First-principles data

RPBE on r2SCAN geometries run on ZrSi2 (Cmcm), Al dissolved, rich limits from the elemental reference phases or the onset of spontaneous vacancy formation, neglecting secondary compound phases (remark: the same calculation in r2SCAN missed its lab check) finished: equilibrium activation energy for diffusion by the Si vacancy mechanism, relative to its most stable site (Zr-rich limit) = 1.23 eV, equilibrium activation energy Q for diffusion via Si vacancies in the Si-rich limit, measured from its lowest-energy site = 2.06 eV